According to DFT-r2SCAN, Pca2₁ HfO₂ with 6.25% Gd on cation sites, compensated by vacancies on 1.56% of O sites ((001) thin film, in-plane biaxial strain -1%, one Hf₃₀Gd₂O₆₃ quasirandom supercell, homogeneous ferroelectric switching with the path passing through the tetragonal polymorph) (remark: the same calculation in r2SCAN+rVV10 missed its lab check; the tetragonal structure is distorted; real films switch at far lower fields) has an intrinsic coercive field from the path's steepest slope (forward) of 20.1 MV/cm and an intrinsic coercive field from the path's steepest slope (backward) of 11.2 MV/cm.